Calculations on Ca on Ga's site in beta-Ga2O3 (C2/m) (charge +1, spin 1, on the Ga site with 6 O at a mean 2.00 Å, about C1 symmetry, nucleus: Ca with 6 O at 2.16 to 2.31 Å, part of the defect, 2.31 Å from the atom with the most spin) with HSE yield a quadrupole coupling constant e²qQ/h of ⁴³Ca of -3.35 MHz, an EFG asymmetry parameter η of 0.67, a Voronoi spin population of the atom of -0.002 electrons, a s-orbital spin population in the atom's PAW sphere of -0.002 electrons and a N_d↑ − N_d↓ in the atom's PAW sphere of -0.003 electrons.
With r2SCAN on HSE06 geometries, we obtain for a nickel-for-titanium substitution (Ni_Ti) in anatase TiO₂ (I4₁/amd) (charge -2, spin 1, about D2d symmetry, nucleus: Ni with 6 O at 2.01 to 2.09 Å, part of the defect and with the most spin) a Voronoi spin population of the atom of 1.667 electrons.
With HSE06 (partly with r2SCAN force constants) + T-matrix and Boltzmann transport, we obtain for a nitrogen-for-oxygen substitution (N_O) in monoclinic HfO₂ (P2₁/c) (threefold-coordinated O site, charge state +4, 1 unpaired electron, N relaxed off-site into an interstitial–vacancy-like geometry, free-carrier scattering excluded, averaged over directions) (remark: the same calculation in r2SCAN missed its lab check on dopants that give free carriers; the defect's scattering is probably a little low; leaves out scattering by the defect's spin or reorientation; the host's anharmonic force constants fit less well than usual) a defect concentration n_d that lowers κ_L by 10% at 300 K of 2.5e+19 cm⁻³ and a defect concentration n_d that lowers κ_L by 50% at 300 K of 3.7e+20 cm⁻³.
Calculations on α-quartz SiO2(10-10) with 7.6 vicinal silanols per nm², after adsorbing 0.8 HCl per nm² (1.31 nm² surface cell) with r2SCAN+rVV10 (remark: from a provisional projection) yield a mean H-Cl ICOHP for added H bonded to 1 Cl of -7.34 eV and a mean ICOBI per H–Cl bond, added H with 1 Cl neighbors of 0.78.
Calculations on a pair made of an yttrium-for-aluminum substitution and an oxygen vacancy (Y_Al–V_O) in α-Al₂O₃ (spin state with total moment 1 μB for defect charge +3 and 0 μB for defect charge +2) with HISS + one-dimensional multiphonon theory with HSE06 coupling (remark: the repulsion is overstated; such values missed their lab check badly, and real capture can be far faster) yield a hole-capture cross section of the +2 charge state at 300 K, direct multiphonon process of 5e-22 cm².
Calculations on an additional phosphorus atom in the amorphous Ta₅₀N₃₂O₁₈ matrix (relaxation started from the biggest holes in the network, averaged over sites) with r²SCAN (remark: a learned potential made the glass) yield an electrons lost by P at the lowest-barrier hop's transition state (Bader analysis) of -1.32 e, an atomic volume of P from Bader analysis, saddle point of the easiest hop of 20.4 Å3, an atomic magnetic moment of P at the saddle of the minimum-barrier hop of 0 μ_B and a d_NN(P) at the saddle point of the lowest-barrier hop of 2.37 angstrom.
With HSE, we obtain for a pair made of a magnesium-for-zirconium substitution and a niobium-for-zirconium substitution (Mg_Zr–Nb_Zr) in monoclinic ZrO₂ (P2₁/c) (charge -2, spin 1/2, about C1 symmetry, nucleus: O with 1 Zr at 1.98 Å, 1 Nb at 1.99 Å and 1 Mg at 2.16 Å, 1.99 Å from the atom with the most spin) an oxygen-17 hyperfine interaction tensor eigenvalue closest to zero of -4.05 MHz, a ¹⁷O principal hyperfine coupling constant (middle by magnitude) of 7.34 MHz, a largest-magnitude principal value of the ¹⁷O hyperfine tensor of 8.83 MHz and a core-polarization contribution to the ¹⁷O isotropic hyperfine coupling constant of 1.07 MHz.
With rev-vdW-DF2, we obtain for the elementary step RuO₃(OH)* + H* → RuO₃* + H₂O* on Al/Ru-terminated RuAl(110) (remark: this method puts whole depositions too far uphill) a Δ_rE for separately adsorbed species of 0.74 eV.
With DD-r2SCAN, we obtain for a pair made of an arsenic-for-nitrogen substitution and interstitial nitrogen (As_N–Nᵢ) in wurtzite GaN (spin state with total moment 0 μB for defect charge +3 and 1 μB for defect charge +2) (remark: it has rearranged away from the named sites; one charge is never the lowest (negative U); such values missed their lab check) a vertical absorption energy for exciting an electron from the defect at charge +2 to the conduction band of 3.63 eV and a vertical optical emission energy, defect to valence band, charge +2 before capture of 0.06 eV.
With HSE06 (partly with r2SCAN force constants) + T-matrix and Boltzmann transport, we obtain for Fe on C's site in 3C-SiC (F-43m) (charge +3, 3 unpaired electrons, Fe relaxed off the site, like an interstitial beside a vacancy, no free-carrier scattering) (remark: the same calculation in r2SCAN missed its lab check on dopants that give free carriers; the defect's scattering is probably a little low; leaves out scattering by the defect's spin or reorientation; may not be converged in the phonon mesh; rough, as it's largely extrapolated to long waves; from a small supercell, whose images affect the defect strongly) a κ_ph (T = 300 K, n_def = 1 × 10²¹ cm⁻³) of 68.3 W/mK.
With r2SCAN+rVV10//rev-vdW-DF2, we obtain for the reaction Al(iPr-amd)(C2H5)2* → Al(iPr-amd)(C2H5)* + C2H5* on Al/Cu-terminated θ-CuAl2(101) (iPr-amd: N,N'-diisopropylacetamidinate) (remark: this method puts whole depositions too far uphill) a Δ_rE for separately adsorbed species of -0.87 eV.
With PBE0-D3(BJ)/SMD//B3LYP-D4, we obtain for the aqueous SiH(OH)₂-SiH₃ + H2O reaction assisted by NH₃ (Si–Si cleavage in a cluster model of silicon) (plus 3 explicit H2O, etchant conc. 1 M, proceeding associatively) (remark: this method missed its lab check) a relative free energy of the product complex (PC) at 25 °C, with the sum of the isolated reactants set to zero of -90.5 kJ/mol.
Calculations on a Zn atom (with a share of the trapped electrons; neighbours O at 1.93 and 2.16 Å; nearest metal Zn at 2.41 Å; 1.53 Å from the defect) at an O vacancy with one H 2.2 Å away (charge -1; as H on metal; the missing O was bonded to 1 Ga and 3 Zn; the metals nearest to the vacant site are Zn at 1.5 Å, Zn at 1.9 Å, Zn at 2.1 Å, Ga at 2.3 Å and Ga at 3.4 Å) in amorphous gallium zinc oxide with an atomic Ga:Zn ratio of 1:1 with r²SCAN (remark: not checked against measurements; a learned potential made the glass; the structure isn't a minimum in HSE06; metals trap two of the electrons; without the cell's charged background, about 0.2 eV higher per unit of positive charge; with the core hole its sign may differ) yield an initial-state Zn 1s core-level shift (CLS) from the mean Zn binding energy in the defect-free film of 0.85 eV and an initial-state zinc 1s core-electron binding energy minus that of the same atom without the defect of 0.69 eV.
Calculations on the breaking of the Y-O bond in a cluster model of Y₂O₃, YF₂(H₂O)-OY(OH)₂(H₂O), by HF with H₃O⁺ participation in the aqueous phase (3 additional explicit water molecules, 1 M preassociated etchant, incoming ligand binds to the metal first) with PBE0-D3(BJ)/SMD//B3LYP-D4 (remark: this method missed its lab check; the metal has fewer neighbors than in many solids, so may react far more easily than its film; the metal may hold too few waters; ωB97M-V's barriers on metals are below measured ones; forms with a further bridge, which can be much lower, were left out) yield a free energy of activation ΔG_act (25 °C, max. rise from reactants or any prior minimum) of 39.7 kJ/mol and a common logarithm of the transition-state theory (TST) rate per bond per second with 1 molar pre-associated etchant at 25 °C of 5.8.
Calculations on Sc substituting for one Co atom at a depth of 4.3 Å in Co/Si-terminated CoSi(100) with BEEF-vdW on rescaled rev-vdW-DF2 geometries (remark: the same calculation in rev-vdW-DF2 missed its lab check on pure metals; the clean slab may be magnetic) yield a substitution energy ΔE_sub (Sc source: solid Sc, Co sink: bulk ferromagnetic Co) of 2.07 eV.
With RPBE ΔSCF on r2SCAN+rVV10 geometries, we obtain for a C atom (in C2H5O; bonded to 3 H and C) of reacted EtOH (split into C2H5O (on Ta) and H (on Ta)) on bare θ-TaN(0001), ending in Ta (at a coverage of 1.12/nm²) (remark: not checked against measurements; the surface is metastable, as it has a lower form; other products may be lower) a core-level C 1s binding-energy shift (relative to C bonded to 3 H and C in gaseous EtOH, after adding the adsorbate-free surface's work function) of -0.79 eV.
Calculations on the aqueous cleavage of the Si-C bond of Si(OH)3-CH3 (a cluster model of a low-k organosilicate) by HF (1 further explicit water, etchant at 1 mol/L, associative path) with ωB97M-V/C-PCM//B3LYP-D4 (remark: this method missed its lab check) yield a ΔG_RC relative to isolated reactants (T = 25 °C) of 19.2 kJ/mol, a ΔG of TS1 for Si-F bond formation at 25 °C with respect to the separate reactants of 198.8 kJ/mol, a free energy of the adduct intermediate relative to the isolated reactants at 25 °C of 179.6 kJ/mol, a Gibbs energy of the Si–C cleavage/H-transfer transition state (TS2) at 25 °C measured from the reactants at infinite separation of 177.2 kJ/mol and a relative free energy of the product complex (PC) at 25 °C, with the sum of the isolated reactants set to zero of -92.1 kJ/mol.
Calculations on the reaction N2O* → NO* + N* on Rh(111) precovered with 1.9 acac per nm² (1.57 nm² cell, acac: acetylacetonate) with r2SCAN+rVV10//rev-vdW-DF2 (remark: the same calculation in rev-vdW-DF2 missed its lab check on clean surfaces' barriers; the slab's lower magnetic state isn't used; the clean surface's cell may differ in width) yield a transition-state destabilisation relative to the clean surface, both energies referenced to the gas (positive = less stable) of 0.06 eV.
Calculations on wurtzite Zn0.67Mg0.33O with Zr on 2.08% of the cation sites and compensating vacancies on 2.08% of the cation sites (stress-free, one quasi-random Zn30Mg16ZrO48 cell, uniform polarization reversal through the layered hexagonal structure) with r2SCAN+rVV10 (remark: this method missed its lab check; real films switch at far lower fields) yield an E_c (intrinsic, max. path slope, forward) of 4.9 MV/cm and an intrinsic coercive field from the maximum slope of the switching path, backward of 7.0 MV/cm.
Calculations on the reconstructed C54 TiSi₂(001) slab with 0.6 F per nm² adsorbed (1.57 nm² surface cell) with r2SCAN+rVV10 (remark: a rebuilt layer, which a real surface needn't reach) yield a number of back bonds broken in the simulation cell of 5.
With a mean-field microkinetic model on rev-vdW-DF2 (worse than guessing on published processes), we obtain for thermal ALD of Co on Co(0001) from Co(iPr-amd)2, then H2O2 (doses: 10 Pa for 2 s then 100 Pa for 10 s, with 5 s purges, iPr-amd: N,N'-diisopropylacetamidinate) (remark: this model missed its lab check; may miss an oxide, with no Hubbard U; the precursor already loosens a ligand as it lands; the model has no sink for the precursor's carbon, so any that stays limits growth; no sign that the precursor is stable; saturation is unsure, as dense layers rebuild the surface; rests on which adsorbates are assumed to crowd each other; the precursor may go on decomposing, so the real window may end far lower; the film may be impure) a T_max of the ALD window (temperature scan from 50 to 400 °C) of 400 °C.
Calculations on a free-standing (101) film of 6 cation layers cut from tetragonal (P42/nmc) ZrO2 (indexed on a 3.6 × 3.6 × 5.2 Å cell, bare, doped with 1 Sn for Zr per 45 Å² cell, dopants in the second cation layer) with r2SCAN on r2SCAN+rVV10 geometries (remark: not checked against measurements) yield a solution energy (taking up rutile SnO2 and giving off monoclinic ZrO2) of 0.418 eV per Sn and a doping-induced change in the vacuum level difference (dopant-side surface minus opposite surface) of 0.02 eV.
Calculations on an O vacancy with 2 N in place of 2 O beside it near the interface of amorphous HfO₂ on amorphous SiO₂ (distance from interface 1 into the amorphous HfO₂: 0.3 Å) with HSE (remark: one site in one model; this method missed its lab check) yield a one third of the trace of the 14N hyperfine tensor A, atom with the most spin, charge state +1 of 28.6 MHz.
Calculations on a Zn atom (bonded to 4 O at 1.92 to 2.03 Å) in amorphous indium zinc oxide with an atomic In:Zn ratio of 1:3 (quenched structure 7, no defects) with HSE06 on r2SCAN geometries (remark: such values missed their lab check; a learned potential made the glass) yield a nuclear quadrupole coupling constant C_Q of ⁶⁷Zn of 25.0 MHz.
With r²SCAN, we obtain for an O atom (bonded to 1 In and 2 Ga at 1.86 to 2.12 Å) in a-InGaZnO (In:Ga:Zn = 2:3:1) (quenched structure 6, no defects) (remark: such values missed their lab check; a learned potential made the glass) a ¹⁷O quadrupolar coupling constant C_Q of 3.20 MHz and an EFG asymmetry parameter η of 0.48.
Calculations on a zero-bias junction of w-Al₀.₈₆B₀.₁₄N(0001) with N-terminated TiN(111) on both sides (8 cation planes, ordered alloy with zigzag minority-cation chains, rock-salt TiN in-plane strained to the film, monodomain, layers counted from the interface that P points away from) with r2SCAN+rVV10 (remark: not checked against measurements; an electrode reconstructed; an interface reacted) yield a DOS at the Fermi level in cation layer 7 of 0.00072 per eV per cation and a DOS at the Fermi level in cation layer 8 of 0.0038 per eV per cation.
With r²SCAN, we obtain for WC (P6̄m2) (WC-type, equibiaxial tensile strain in the (0001) plane, relaxed along the plane normal) a ρv² of the softest acoustic branch as q → 0 (ε_biaxial = 10%) of 133.6 GPa and a ρv² of the softest acoustic branch as q → 0 (ε_biaxial = 14%) of 73.2 GPa.
With r2SCAN ΔSCF on HSE06 geometries, we obtain for an N atom (bonded to 1 H at 1.01 Å and 3 Ga at 1.95 Å; bonded to the added H; 6.3 Å into the Al0.25Ga0.75N from the interface at the Ga face (0001) of GaN) at interstitial H (charge +1; 5.3 Å into the Al0.25Ga0.75N from the interface at the Ga face (0001) of GaN) in a stack of pseudomorphic Al0.25Ga0.75N on GaN(0001) (remark: atoms' shifts narrowly missed their lab check; one small model of the interface; the alloy is an ordered stand-in; includes this model's interface dipole) a N 1s binding energy minus its average over interior sites of the GaN without the defect of 1.18 eV.
Calculations on the reaction NH3* + I* → NH2* + HI* on Mo(111) with optB88-vdW//rev-vdW-DF2 (remark: not checked against measurements) yield a Δ_rE for separately adsorbed species of 1.78 eV.
With HSE06 on r2SCAN geometries, we obtain for InGaZnO4 (R3m) with Re on 11.1% of the In sites (1.4×10²¹ cm⁻³) (crystal with Ga and Zn in separate layers, periodic array of neutral dopants, at the undoped r2SCAN lattice, no spin-orbit coupling) (remark: this method missed its lab check) a calculated change in E_g on adding as many electrons to the undoped host in jellium of -0.130 eV, an optical bandgap increase of the undoped host with as many excess electrons in a homogeneous neutralizing background of 1.257 eV, an optical effective mass of the undoped host with the same number of electrons added in a jellium background of 0.443 m_e and a bare free-carrier plasmon energy of the impurity-free host with the same number of added electrons in jellium of 2.06 eV.
Calculations on a pair made of a substitutional arsenic impurity and nitrogen at an interstitial site (As_Si–Nᵢ) in Si-I (spin state with total moment 0 μB for defect charge +2 and 1 μB for defect charge +1) with HISS (remark: one charge is never the lowest (negative U); the pair isn't bound at some charges; such values missed their lab check) yield a full width at half maximum of the emission band at 0 K for electron capture at charge +2 of 0.07 eV and an emission linewidth at 0 K for hole capture by the +1 charge state of 0.16 eV.
Calculations on the reaction IrO(Cp)* → IrO* + (Cp)* on Ir(111) with harmonic transition-state theory on rev-vdW-DF2 (remark: this method missed its lab check on barriers; an adsorbate's ring lies on the surface, and has nearly left its metal) yield a log10(k_f/s⁻¹) at 200 °C of 7.6, a log10(k_f/s⁻¹) at 300 °C of 8.5 and a log10(k_f/s⁻¹) at 400 °C of 9.2.